ordered Sn0.5Ge0.5S in Pmc2_1, orthorhombic by G0W0 from r2SCAN -> least direct gap by G0W0 from r2SCAN 2.00 eV, excess of the least direct gap over the band gap by G0W0 from r2SCAN 0.46 eV
ordered GeTe0.25Se0.75 in P3m1, trigonal by r2SCAN with spin-orbit coupling -> spin splitting at the valence edge in r2SCAN 20 meV, spin splitting at the conduction edge in r2SCAN 0.000 meV, Rashba coefficient of the conduction edge in r2SCAN 0.08 eV Å, share of the conduction edge's spins on one axis in r2SCAN 50 %, overall share of the conduction edge's spins on one axis in r2SCAN 50 %